According to r²SCAN+rVV10, the (11-1) surface of POBr2F (phosphoryl dibromide fluoride) (No. 14) (remark: perhaps lowered by a distortion) has a γ_surf of 0.11 J/m².